Calculations on the reaction O-Zr(C5H5)(NMe2)2* + H → O-Zr(C5H5)(NMe2)* + HNMe2 (ligand's removal by a hydrogen atom; following O-H* + ZrCp(NMe2)3 → O-Zr(C5H5)(NMe2)2* + HNMe2; the grafted Zr is bonded to one O of the surface) on OH-terminated α-cristobalite SiO$_{2}$(101), 4.9 single SiOH/nm² (lateral cell area of 1.63 nm²) with ωB97M-V//r²SCAN+rVV10 (remark: not checked against measurements; the surface has already gained unpaired spins) yield an activation energy with respect to the adsorbed reactant of 0.13 eV.